{"formula": "Li₂CuW₂O₈", "sg": "P-1", "xc": "r²SCAN+U", "theoretical band gap [eV]": 2.3}
{"formula": "Zr₂TaB₆", "sg": "P6/mmm", "xc": "a learned potential, Reuss's bound at 300 K, on a structure that the potential relaxed and DFT didn't", "Reuss bulk modulus at 300 K by a learned potential [GPa]": 260.8}